First-principles data

bare TiN(100), reaction Mo(NtBu)2(NMe2)2 → Mo(NtBu)2(NMe2)* + NMe2* (Mo(NtBu)2(NMe2)2 = bis(tert-butylimido)bis(dimethylamido)molybdenum) at a full inhibitor layer of ethanol (bound by EtOH → C2H5O* + ½ H2; 6.7 per nm²), 1.78 nm² cell
functional: rev-vdW-DF2//r2SCAN+rVV10
remark: not checked against measurements; from a constrained structure, not a true saddle
ETS relative to the separated reactants: 3.70 eV
energy barrier with respect to the adsorbed state: 4.26 eV
change in transition-state energy due to the inhibitor (inhibited − uninhibited, most favorable site on each): 5.88 eV

a-TiO2 (4.1 OH/nm²), reaction O-H* + Hf(NMe2)4 → O-Hf(NMe2)3* + HNMe2 (Hf(NMe2)4 = tetrakis(dimethylamido)hafnium) at a full inhibitor layer of butylphosphonic acid (bound by BuPO3H2 + OH* → PC4H10O3* + H2O; 3.4 per nm²), less one molecule per cell,, 1.46 nm² supercell
functional: optB88-vdW//r2SCAN+rVV10
remark: not checked against measurements; an unconfirmed saddle; one patch of a glass that a learned potential made; the reference layer relaxed to a lower form
ETS relative to the separated reactants: -0.04 eV
energy barrier with respect to the adsorbed state: 0.98 eV
change in transition-state energy due to the inhibitor (inhibited − uninhibited, most favorable site on each): 2.13 eV